{"compound": "a-InGaZnO4 (low density, 5.24 g/cc)", "system": "H atom (neighbours In at 1.79 Å (which has 4 O); nearest O at 2.79 and 2.79 Å) at interstitial H (charge -1; as H on metal; nearest metals In at 1.8 Å, In at 2.8 Å, Ga at 3.0 Å, Zn at 3.2 Å and In at 3.3 Å)", "method": "HSE06 on r²SCAN geometries", "remark": "such values missed their lab check, which had only other elements; a learned potential made the glass; usually not the lowest form at this charge; includes a lasting rearrangement of the glass", "²H C_Q [MHz]": 0.047, "EFG tensor asymmetry": 0.16}